Simulation summary

Formula  Symmetry  measured  Functional  Remark  Bulk over shear modulus  Longitudinal sound speed [km/s]  Transverse sound speed [km/s]  Mean sound speed [km/s]  Debye temperature [K]  Minimum lattice thermal conductivity [W/(m K)]
tetragonal CaCeF₈Li₂  I4̄, #82  -  r2SCAN meta-GGA  -  2.69  5.32  2.65  2.98  384  1.1
orthorhombic Sn₅Sr  Immm, #71  -  r2SCAN meta-GGA  metallic, and in good metals electrons carry most of the heat  2.08  3.32  1.79  2.00  193  0.40
tetragonal As₂GaNb₅  I4/mcm, #140  -  r2SCAN meta-GGA  metallic, and in good metals electrons carry most of the heat  1.83  6.20  3.48  3.88  453  1.1
rock-salt thallium chloride  -  TlCl (CsCl type, Pm-3m): transverse speed of sound 1.147 km/s (300 K, Hill average from single-crystal constants, ultrasonic pulse); TlCl (Pm-3m): longitudinal speed of sound 2.26 km/s (298 K); TlCl (cubic, Pm-3m): Debye temperature 126 K (single crystal)  r²SCAN+rVV10  -  3.72  2.33  1.04  1.17  110  0.24
monoclinic AsS₆Sb₃  P2₁/m, #11  -  r²SCAN+rVV10  -  3.19  2.96  1.39  1.57  160  0.38
rhombohedral AlAuS₂  R3̄m, #166  -  r2SCAN meta-GGA  -  2.68  4.62  2.31  2.59  287  0.71
monoclinic Pb₂O₃ (lead sesquioxide)  P2₁/c, #14  -  r2SCAN meta-GGA  -  2.09  3.60  1.94  2.17  258  0.67
cubic Cr₄MnSe₈Zn  F4̄3m, #216  -  r2SCAN meta-GGA  -  2.32  4.74  2.48  2.78  298  0.70
trigonal LaPd₂ScZn₂  P3̄m1, #164  -  r2SCAN meta-GGA  metallic, and in good metals electrons carry most of the heat  4.57  3.90  1.60  1.82  200  0.54
tetragonal Ni₄P₂Sc  P4₂/mnm, #136  -  r2SCAN meta-GGA  metallic, and in good metals electrons carry most of the heat  2.40  6.69  3.46  3.87  503  1.4
YPtGeSi  Cmcm  -  r2SCAN meta-GGA  metallic, and in good metals electrons carry most of the heat  2.75  4.64  2.29  2.58  288  0.73
hexagonal MgSe₂Zr  P6₃/mmc, #194  -  r2SCAN meta-GGA  -  1.63  5.41  3.14  3.49  381  0.88